- Ba4Pd3 in I-43d, (100)-oriented surface: the study of adsorption in HSE06+D4 (starting from r2SCAN's structures) HSE06-D4 E_ad of H -0.74 eV, HSE06-D4 adsorption energy of CO -1.21 eV, HSE06+D4 adsorption energy difference ΔE_H* − ΔE_CO* 0.47 eV
- cubic calcium metatantalate: HSE06 HSE06 minimum same-k energy spacing from the lowest conduction band to the next near the conduction band minimum (up to 5 eV) 0.00 eV